DFT results

Crystal; Symmetry; Theory; Result
tetragonal AgCuHgSiSe4; I-4; r2SCAN; "phonon free energy at 50 K 26 meV/atom; phonon free energy at 100 K 19 meV/atom; phonon free energy at 200 K -7 meV/atom; phonon free energy at 298 K -45 meV/atom; phonon free energy at 600 K -202 meV/atom; phonon free energy at 1000 K -470 meV/atom"
orthorhombic La2Mg4RhAg; Amm2; r2SCAN; "dimensionless electron–phonon coupling (EPC) strength λ 0.36; partial λ of the lowest three phonon branches relative to λ_tot 35 %; superconducting T_c 0.00 K; anisotropic superconducting transition temperature 0.00 K; Sommerfeld constant γ including the electron-phonon factor (1 + λ) 13 mJ/(K² mol of formula units); sum of the spin-up and spin-down DOS at the Fermi energy 0.52 per eV per atom"